First-principles data

film of V3Zr on a-ZrO2 by r2SCAN with HSE06 band edges (remark: a learned potential made the glass; doubtful) -> φBp 4.12 eV
Amm2 BaTiO3(010) on P-4m2 AlInP2(112) [zincblende (110)], fit 2 by r2SCAN+rVV10 -> work of separation per unit area 1.41 J/m2, shortest distance across the interface 1.82 Å, interface dipole potential step ΔV -2.16 eV